DFT results

polar orthorhombic (Pca21) ZrO2 with Ba on 3.12% of the cation sites and compensating vacancies on 1.56% of the O sites ((111) thin film, in-plane biaxial strain +2%, one Zr31BaO63 quasirandom supercell, homogeneous ferroelectric switching along the polar/spacer layer-exchange path) was studied in r²SCAN (remark: not checked against measurements), where its ferroelectric switching barrier equals 36.7 meV per formula unit, its end-point energy difference of the switching path (final minus initial) at fixed dopant arrangement equals 16.7 meV per formula unit and its Ps along c (ΔP/2) equals 41.3 μC/cm2. Within r²SCAN, wurtzite GaN with Sb on 25% of the cation sites (stress-free, one quasi-random Ga36Sb12N48 cell, uniform polarization reversal through the layered hexagonal structure) (remark: not checked against measurements; an electronic state is unsure) is found to have a ferroelectric switching barrier of 424.8 meV per formula unit and an end-point energy difference of the switching path (final minus initial) at fixed dopant arrangement of 40.1 meV per formula unit. Within r²SCAN+rVV10, Lu-substituted wurtzite AlN (25% cation-site substitution) (cell relaxed to zero stress, single Al36Lu12N48 SQS, lowest-energy polarization inversion path found with no imposed uniformity, 48 f.u.) (remark: not checked against measurements) is found to have a ferroelectric switching barrier of 72.3 meV per formula unit. Pca2₁ ZrO2 with 6.25% Ti on the cation sites ((001) thin film, in-plane biaxial strain -2%, one Zr30Ti2O64 quasirandom supercell, homogeneous ferroelectric switching along the polar/spacer layer-exchange path) was studied in r²SCAN+rVV10 (remark: not checked against measurements), where its ferroelectric switching barrier equals 46.7 meV per formula unit, its end-point energy difference of the switching path (final minus initial) at fixed dopant arrangement equals 0.0 meV per formula unit and its Ps along c (ΔP/2) equals 61.3 μC/cm2. wz-AlN:Zn,V with 16.7% Zn and 8.33% V as percentages of all cation sites (zero stress, single Al36Zn8V4N48 SQS, homogeneous polarization switching via the nonpolar h-BN-like phase) was studied in PBEsol (remark: not checked against measurements; a structure has almost no gap, so the k-mesh may be too coarse), where its ferroelectric switching barrier equals 189.9 meV per formula unit and its end-point energy difference of the switching path (final minus initial) at fixed dopant arrangement equals 3.8 meV per formula unit. Within r²SCAN+rVV10, wurtzite AlN with In on 25% of the cation sites (stress-free, one quasi-random Al36In12N48 cell, uniform polarization reversal through the layered hexagonal structure) (remark: not checked against measurements) is found to have a ferroelectric switching barrier of 331.3 meV per formula unit, an end-point energy difference of the switching path (final minus initial) at fixed dopant arrangement of 1.3 meV per formula unit and a Ps along c (ΔP/2) of 127.7 μC/cm2. Within r²SCAN+rVV10, Sc-substituted wurtzite GaN (41.7% cation-site substitution) ((0001)-oriented film at -3% biaxial strain, single Ga28Sc20N48 special quasirandom structure, lowest unconstrained polarization-switching path found for 48 formula units) (remark: not checked against measurements) is found to have a ferroelectric switching barrier of 84.4 meV per formula unit. Cr-substituted wurtzite AlN (8.33% cation-site substitution) (zero stress, single Al44Cr4N48 SQS, homogeneous polarization switching via the nonpolar h-BN-like phase) was studied in PBEsol (remark: not checked against measurements; an electronic state is unsure), where its ferroelectric switching barrier equals 137.1 meV per formula unit and its end-point energy difference of the switching path (final minus initial) at fixed dopant arrangement equals -0.2 meV per formula unit. Dy-substituted wurtzite AlN (16.7% cation-site substitution) (cell relaxed to zero stress, single Al40Dy8N48 SQS, lowest-energy polarization inversion path found with no imposed uniformity, 48 f.u.) was studied in HSE06 on r²SCAN+rVV10 geometries (remark: not checked against measurements), where its ferroelectric switching barrier equals 61.3 meV per formula unit. Within HSE06 on r²SCAN+rVV10 geometries, polar orthorhombic (space group No. 29, Pca2_1) ZrO2 containing Mo on 12.5% of cation sites and compensating cation-site vacancies on 6.25% of cation sites (stress-free, one SQS (Zr26Mo4O64), homogeneous switching, polar layers become spacers and spacers become polar) (remark: not checked against measurements; the band's highest image may be no saddle; may be too low, as this method's own top may lie elsewhere) is found to have a ferroelectric switching barrier of 13.3 meV per formula unit. Within r²SCAN, Pca2₁ Hf0.5Zr0.5O2 with 6.25% Ge on the cation sites ((001)-oriented film at -2% biaxial strain, single Hf15Zr15Ge2O64 special quasirandom structure, lowest unconstrained polarization-switching path found for 32 formula units) (remark: not checked against measurements) is found to have a ferroelectric switching barrier of 19.3 meV per formula unit. Within r²SCAN, Ga-substituted wurtzite Al0.67Sc0.33N (16.7% cation-site substitution) ((0001)-oriented film at 0% biaxial strain, single Al24Sc16Ga8N48 special quasirandom structure, lowest unconstrained polarization-switching path found for 48 formula units) (remark: not checked against measurements) is found to have a ferroelectric switching barrier of 70.1 meV per formula unit. Within LDA, polar orthorhombic (Pca21) ZrO2 with Y on 6.25% of the cation sites and compensating vacancies on 1.56% of the O sites ((001)-oriented film at -1% biaxial strain, single Zr30Y2O63 special quasirandom structure, lowest unconstrained polarization-switching path found for 32 formula units) (remark: not checked against measurements) is found to have a ferroelectric switching barrier of 20.2 meV per formula unit. wz-AlN:Mg,Si with 4.17% Mg and 4.17% Si as percentages of all cation sites (cell relaxed to zero stress, single Al44Mg2Si2N48 SQS, lowest-energy polarization inversion path found with no imposed uniformity, 48 f.u.) was studied in HSE06 on r²SCAN+rVV10 geometries (remark: not checked against measurements), where its ferroelectric switching barrier equals 89.6 meV per formula unit. polar orthorhombic (Pca21) ZrO2 with Fe on 6.25% of the cation sites and compensating vacancies on 1.56% of the O sites (stress-free, one quasi-random Zr30Fe2O63 cell, uniform polarization reversal with oxygen crossing the cation planes, through Pbcm) was studied in LDA (remark: not checked against measurements), where its ferroelectric switching barrier equals 113.3 meV per formula unit, its end-point energy difference of the switching path (final minus initial) at fixed dopant arrangement equals 4.8 meV per formula unit and its Ps along c (ΔP/2) equals 67.3 μC/cm2. Within r²SCAN, polar orthorhombic (Pca21) Hf0.5Zr0.5O2 with Sc on 6.25% of the cation sites and compensating vacancies on 1.56% of the O sites ((001)-oriented film at -2% biaxial strain, single Hf15Zr15Sc2O63 special quasirandom structure, lowest unconstrained polarization-switching path found for 32 formula units) (remark: not checked against measurements; the path passes a structure below both polar states) is found to have a ferroelectric switching barrier of 28.3 meV per formula unit. Within PBEsol, wz-GaN:Ca,Hf with 12.5% Ca and 12.5% Hf as percentages of all cation sites (zero stress, single Ga36Ca6Hf6N48 SQS, homogeneous polarization switching via the nonpolar h-BN-like phase) (remark: not checked against measurements) is found to have a ferroelectric switching barrier of 257.5 meV per formula unit, an end-point energy difference of the switching path (final minus initial) at fixed dopant arrangement of -2.7 meV per formula unit and a Ps along c (ΔP/2) of 118.6 μC/cm2. Within LDA, polar orthorhombic Hf0.5Zr0.5O2 whose cation sites are 6.25% Ga and 6.25% Sc, with 3.12% of the O sites vacant to compensate (stress-free, one SQS (Hf14Zr14Ga2Sc2O62), homogeneous switching, polar layers become spacers and spacers become polar) (remark: not checked against measurements; a more distorted form of the stress-free polar phase is lower) is found to have a ferroelectric switching barrier of 48.1 meV per formula unit, an end-point energy difference of the switching path (final minus initial) at fixed dopant arrangement of 39.0 meV per formula unit and a Ps along c (ΔP/2) of 45.2 μC/cm2. Within LDA, Gd-substituted wurtzite AlN (33.3% cation-site substitution) ((0001) layer under equibiaxial strain of -1%, one Al32Gd16N48 special quasi-random cell, domain-wall-free polarity inversion through the h-BN-like layered structure) (remark: not checked against measurements) is found to have a ferroelectric switching barrier of 411.1 meV per formula unit and an end-point energy difference of the switching path (final minus initial) at fixed dopant arrangement of 3.1 meV per formula unit. Within LDA, Pca2₁ HfO2 ((011)-oriented layer strained biaxially by -2%, whole-crystal polarization flip by way of the tetragonal polymorph) (remark: not checked against measurements) is found to have a ferroelectric switching barrier of 69.0 meV per formula unit and a Ps along c (ΔP/2) of 60.5 μC/cm2. Within PBEsol, Be-substituted wurtzite ZnO (25% cation-site substitution) (zero stress, single Zn36Be12O48 SQS, homogeneous polarization switching via the nonpolar h-BN-like phase) (remark: not checked against measurements) is found to have a ferroelectric switching barrier of 184.0 meV per formula unit, an end-point energy difference of the switching path (final minus initial) at fixed dopant arrangement of -2.7 meV per formula unit and a Ps along c (ΔP/2) of 92.8 μC/cm2. polar orthorhombic (Pca21) ZrO2 with Si on 3.12% of the cation sites and uncompensated vacancies on 3.12% of the O sites (stress-free, one quasi-random Zr31SiO62 cell, uniform polarization reversal with the polar and spacer layers swapping roles) was studied in r²SCAN (remark: not checked against measurements), where its ferroelectric switching barrier equals 40.2 meV per formula unit, its end-point energy difference of the switching path (final minus initial) at fixed dopant arrangement equals 37.1 meV per formula unit and its Ps along c (ΔP/2) equals 45.9 μC/cm2. wurtzite AlN with Zn on 8.33% of the cation sites and Si on 8.33% of the cation sites ((0001) film at -2% biaxial strain, one quasi-random Al40Zn4Si4N48 cell, uniform polarization reversal through the layered hexagonal structure) was studied in r²SCAN (remark: not checked against measurements), where its ferroelectric switching barrier equals 610.5 meV per formula unit, its end-point energy difference of the switching path (final minus initial) at fixed dopant arrangement equals 0.8 meV per formula unit and its Ps along c (ΔP/2) equals 145.6 μC/cm2. Within r²SCAN, B-substituted wurtzite GaN (4.17% cation-site substitution) ((0001)-oriented film at -1% biaxial strain, single Ga46B2N48 special quasirandom structure, lowest unconstrained polarization-switching path found for 48 formula units) (remark: not checked against measurements) is found to have a ferroelectric switching barrier of 114.3 meV per formula unit. Within r²SCAN+rVV10, polar orthorhombic HfO2 whose cation sites are 12.5% Gd and 6.25% Ti, with 3.12% of the O sites vacant to compensate (stress-free, one SQS (Hf26Gd4Ti2O62), homogeneous switching, polar layers become spacers and spacers become polar) (remark: not checked against measurements; the polar phase is strongly distorted) is found to have a ferroelectric switching barrier of 60.4 meV per formula unit, an end-point energy difference of the switching path (final minus initial) at fixed dopant arrangement of 54.2 meV per formula unit and a Ps along c (ΔP/2) of 39.6 μC/cm2. Within PBEsol, Pca2₁ Hf0.5Zr0.5O2 with 9.38% Ge on the cation sites (zero stress, single Zr15Hf14Ge3O64 SQS, homogeneous polarization switching via the tetragonal phase) (remark: not checked against measurements) is found to have a ferroelectric switching barrier of 23.8 meV per formula unit, an end-point energy difference of the switching path (final minus initial) at fixed dopant arrangement of 16.3 meV per formula unit and a Ps along c (ΔP/2) of 41.7 μC/cm2. Within r²SCAN, polar orthorhombic ZrO2 whose cation sites are 3.12% La and 3.12% Ga, with 1.56% of the O sites vacant to compensate (zero stress, single Zr30LaGaO63 SQS, homogeneous polarization switching via the tetragonal phase) (remark: not checked against measurements) is found to have a ferroelectric switching barrier of 22.5 meV per formula unit, an end-point energy difference of the switching path (final minus initial) at fixed dopant arrangement of 16.6 meV per formula unit and a Ps along c (ΔP/2) of 45.3 μC/cm2. Pca2₁ ZrO2 with 12.5% Te on the cation sites (zero stress, single Zr28Te4O64 SQS, homogeneous polarization switching via the tetragonal phase) was studied in r²SCAN+rVV10 (remark: not checked against measurements; the tetragonal structure is distorted), where its ferroelectric switching barrier equals 101.5 meV per formula unit, its end-point energy difference of the switching path (final minus initial) at fixed dopant arrangement equals 1.2 meV per formula unit and its Ps along c (ΔP/2) equals 43.8 μC/cm2. Within PBEsol, polar orthorhombic (Pca21) HfO2 with Y on 3.12% of the cation sites, Sc on 3.12% of the cation sites and compensating vacancies on 1.56% of the O sites (stress-free, one quasi-random Hf30YScO63 cell, lowest unconstrained path found for polarization reversal in 32 formula units) (remark: not checked against measurements) is found to have a ferroelectric switching barrier of 50.5 meV per formula unit. Mg-substituted wurtzite ZnO (33.3% cation-site substitution) (cell relaxed to zero stress, single Zn32Mg16O48 SQS, lowest-energy polarization inversion path found with no imposed uniformity, 48 f.u.) was studied in r²SCAN (remark: not checked against measurements; its saddle is one of uniform reversal), where its ferroelectric switching barrier equals 59.8 meV per formula unit. Within r²SCAN, Pca2₁ Hf0.5Zr0.5O2 with 3.12% Si on the cation sites (cell relaxed to zero stress, single Zr16Hf15SiO64 SQS, lowest-energy polarization inversion path found with no imposed uniformity, 32 f.u.) (remark: not checked against measurements) is found to have a ferroelectric switching barrier of 14.0 meV per formula unit. Within r²SCAN, polar orthorhombic (Pca21) ZrO2 with Y on 3.12% of the cation sites, Sc on 3.12% of the cation sites and compensating vacancies on 1.56% of the O sites (stress-free, one quasi-random Zr30YScO63 cell, lowest unconstrained path found for polarization reversal in 32 formula units) (remark: not checked against measurements) is found to have a ferroelectric switching barrier of 28.2 meV per formula unit.